DFT results

formula & system & method & remark & result \\
\hline
clean m-HfO2(-111) & O atom (bonded to C and Si, and to Hf of the surface) of intact adsorbed SiMe3(OMe), surface concentration Γ = 0.76 nm⁻² & r2SCAN+rVV10 & - & bonded O–C distance 1.45 angstrom; bonded O–Si distance 1.70 angstrom; oxygen–hafnium bond distance to the surface 2.34 angstrom; Δz above the uppermost heavy atom of the adsorbate-free surface 1.3 angstrom \\
a-SiO2 terminated by OSi(CH3)3 (2.1 nm⁻²) and OH (2.1 nm⁻²) & O atom (in CO; bonded to C) of reacted CO (turned into C2H3O (with CH3 from the slab, on Si)), surface concentration Γ = 0.69 nm⁻² & r2SCAN+rVV10 & one small patch, and a learned potential made the glass; the surface is metastable, as it has a lower form; other products may be lower & bonded O–C distance 1.22 angstrom; Δz above the uppermost heavy atom of the adsorbate-free surface 0.5 angstrom \\